Calculated properties

formula	space group	system	theory	result
orthorhombic Ca2Ni9Ga intermetallic	Cmmm, no. 65	-	r2SCAN meta-GGA	cell volume per atom 14 A^3/atom
trigonal cobalt gallium germanide Co2Ga2Ge (01-11)	P-3m1, no. 164	NM calculation	r2SCAN+rVV10	workfunction 4.7 eV
tetragonal gold indium telluride AuInTe2	I-42m, no. 121	-	r2SCAN+rVV10	net magnetic moment μ 0.0 μB/atom
orthorhombic HfAu3 intermetallic	Pmmn, no. 59	-	r2SCAN meta-GGA	ΔH_f -0.5 eV per atom
tetragonal FeIn3 intermetallic	P42/mnm, no. 136	(111) surface	r2SCAN+rVV10	surface energy 0.9 J/m^2
B2 YCd (110)	Pm-3m, no. 221	-	r2SCAN meta-GGA	surface energy 1.1 J/m^2
orthorhombic perovskite NaPaO3	-	-	r2SCAN+rVV10	cell volume per atom 14 A^3/atom
tetragonal ordered Mg0.5Hg0.5S	I-42d, no. 122	-	the study of doping limits (r2SCAN, against HSE06's band edges)	n-type doping limit below the conduction band minimum -0.16 eV
cubic potassium calcium oxide KCa26O27	Fm-3m, no. 225	-	r2SCAN0	ρ_calc 3.37 g/cm^3; energy relative to competing phases 52 meV/atom
monoclinic barium zinc oxide Ba2ZnO3	C2/c, no. 15	start: r²SCAN	GW (G₀W₀@r2SCAN)	theoretical band gap 4.9 eV
orthorhombic TaBe intermetallic	Cmcm, no. 63	(001) surface	GGA-PBEsol	surface energy 3.1 J/m^2
orthorhombic SmInO3	-	-	the study of doping limits (r2SCAN, against HSE06's band edges)	n-type doping limit below the conduction band minimum 0.34 eV; p-type pinning energy relative to the VBM 0.72 eV